Calculated properties

Formula & Space group & Theory & Remark & Magnetic moment [μB/atom] \\
\hline
Bi2HgO4 & C2/m & r2SCAN+rVV10 & - & 0.00 \\
CeNiBe & P-62m & DFT-PBE & - & 0.00 \\
Hf2Zr3Si3B & P63/mcm & DFT (r2SCAN) & - & 0.00 \\
Pt3Tl2Pb & P6/mmm & DFT (r2SCAN) & - & 0.00 \\
Mg3NiPt2Sn3 & P-62m & DFT (r2SCAN) & - & 0.00 \\
Zr6PdPb2 & P-62m & DFT-PBEsol & - & 0.00 \\
RhAsO & Pca21 & r2SCAN+rVV10 & - & 0.00 \\
Zr2O2TeS & P4mm & DFT (r2SCAN) & - & 0.00 \\
RaBaCu4As4 & Cmmm & DFT-PBEsol & - & 0.00 \\
RbCrSe & P4/nmm & r2SCAN+rVV10 & - & 0.00 \\
K2HfAs6O12 & P-3 & DFT (r2SCAN) & - & 0.00 \\
MgGa3Ge & P4/nmm & DFT (r2SCAN) & - & 0.00 \\
ScGa3O3N2 & P63/mmc & hybrid DFT (HSE06) & - & 0.00 \\
TiNiP & Pnma & DFT (r2SCAN) & - & 0.00 \\
Li3CoF5 & P3 & r2SCAN+U & the magnetic order is undecided & 0.11 \\
InBi & I4/mmm & r2SCAN+rVV10 & - & 0.00 \\
CsTlI2 & P4/mmm & r2SCAN+rVV10 & - & 0.00 \\
LiYS2 & P3m1 & DFT (r2SCAN) & - & 0.00 \\
Mo2Os7C & P-6m2 & DFT (r2SCAN) & - & 0.00 \\
Ta5SnAs4 & I41 & r2SCAN+rVV10 & - & 0.00 \\
Li2RuP2 & P4/mbm & DFT (r2SCAN) & the magnetic order is undecided & 0.00 \\
Ru2AlGe & Fm-3m & DFT (r2SCAN) & - & 0.00 \\
NaZn2BO4 & Pmn21 & DFT (r2SCAN) & - & 0.00 \\
CrSI & P42/mmc & DFT (r2SCAN) & - & 1.00 \\
K6BaP8O20 & P-1 & r2SCAN+rVV10 & - & 0.00 \\
PbTeO3 & P21/c & r2SCAN+rVV10 & - & 0.00 \\
PdTlPb2I & P4/mmm & r2SCAN+rVV10 & - & 0.00 \\
AgScS2 & I41md & DFT (r2SCAN) & - & 0.00 \\
PdAsS & P213 & DFT (r2SCAN) & - & 0.00 \\
Ra3Pb & P63/mmc & DFT-PBE & - & 0.00 \\
Rb2(IO3)(NO3) & Cm & DFT (r2SCAN) & - & 0.00 \\
CsRb(N3)2 & P4/nbm & DFT (r2SCAN) & - & 0.00 \\